DFT results

compound & symmetry & case & functional & result \\
\hline
tetragonal Al$_3$CuNi$_2$ & P4mm, no. 99 & uniaxial [001] strain of +0.8% & DFT-PBEsol & DOS near E$_F$ (about ±0.2 eV) 0.350 states/eV per atom; strain-induced change in total energy 0.329 meV/atom; σ (uniaxial, tension positive) 1.167 GPa \\
monoclinic ordered Ge$_{0.25}$Si$_{0.75}$O$_2$ & C2/m, no. 12 & +1% biaxial strain in (100), no Poisson relaxation & rigid-ion Morse (force field) & strain-induced change in total energy 3.955 meV/atom; mean biaxial stress (tension positive) 7.204 GPa \\